N (space group P1̄) (-1.5% [010] uniaxial strain) was studied in LDA, where its harmonic average of the effective mass of holes over crystal directions equals 4.920 m₀.
SiSSe (space group P2₁/c) (+2% uniaxial deformation along [001], cell otherwise fixed) was studied in GLLB-SC (remark: doubtful), where its harmonic average of the effective mass of holes over crystal directions equals 2.238 m₀.